First-principles data

1. (1 0 0)-oriented orthorhombic Ba2Bi2O7 surface (Imma), against: TiO2: r²SCAN+rVV10 semilocal ionisation energy 4.86 eV, semilocal electron affinity 4.24 eV
2. monoclinic BiMnSbSe2S2 (P21): r²SCAN+rVV10 largest atomic moment 4.26 μB, magnetisation 0.00 T, lead of parallel spins over the best other order -16.5 meV per magnetic atom
3. rhombohedral ordered Ba0.2Sr0.8O (R-3m): r²SCAN+rVV10 volume 17.6 Å³ per atom
4. (0 1 0)-oriented triclinic LiYMo6Se8 surface (P1): r2SCAN meta-GGA (remark: may be polar) surface energy 0.45 J/m²
5. rhombohedral Ag4Ru4O13 (R-3m): r2SCAN meta-GGA bulk modulus 143 GPa
6. orthorhombic Y3Cu5 (Cmcm), elements: metals: r2SCAN meta-GGA (remark: another defect is cheaper) energy of the cheapest swap of two unlike atoms 2.21 eV
7. triclinic CaCdMn11Al7Si11O44(AsO4) (P1): r²SCAN+U shear modulus 83 GPa, Young's modulus 214 GPa
8. tetragonal Sr5Co2N4 (P4/ncc): HSE06 hybrid DFT calculated band gap 1.39 eV